Calculated properties

crystal, symmetry, theory, remark, energy of mixing from YVO4 and ScVO4 in the I41/amd structure [meV/atom]
YScV2O8, I-4m2, DFT-HSE06, doubtful: it includes the strain energy of another functional's geometry, 16.72